Computed values

| Crystal | Space group | System | Theory | Result |
|---|---|---|---|---|
| In4NPAs2 | P3m1 | +3% biaxial strain in the (10-10) plane | GFN1-xTB (tight binding) | V/N 25 Å³ per atom |
| Ni2AuSn | I4/mmm | - | PET-OMat-S (machine-learned potential) | elastic tensor component C44 69.12 GPa; Poisson's ratio from the Hill-averaged bulk and shear moduli 0.388 |